Simulation summary

crystal; space group; case; method; result
TaPd; P4/nmm; (100) surface, ending in TaPd over TaPd; r2SCAN; "change in distance of the outermost Ta atoms from the slab midplane on relaxation -0.19 Å; change in distance of the outermost Pd atoms from the slab midplane on relaxation 0.00 Å"
Lu3CuO6; P-1; (012) surface, ending in O over O and LuO; r2SCAN; change in distance of the outermost O atoms from the slab midplane on relaxation -0.09 Å
cubic Laves phase ScCo2; -; (111) facet, terminated by a half-occupied layer of Co over Sc; r2SCAN; change in distance of the outermost Co atoms from the slab midplane on relaxation -0.22 Å
trigonal iron titanium sulfide FeTi3S6; P-31c; (0001) facet, terminated by a half-occupied layer of Ti over 3 S; r2SCAN; change in distance of the outermost Ti atoms from the slab midplane on relaxation -0.43 Å